Simulation summary

Task: estimate the DFT (PBEsol) result for an uncharged 180° domain wall in an SnS-type monolayer of GeS (at +2% strain along the armchair axis with the other axis held, started between two rows, two walls per 10 cells) (remark: not checked against measurements; the wall may be at a saddle, and functionals differ widely).
Answer: domain wall formation energy (< 0 when stripe domains are lower in energy) 77.99 meV/Å, DW width, steepest-gradient estimate between rows 4.4 Å and maximum polar displacement between domain walls normalized to the single-domain value 0.99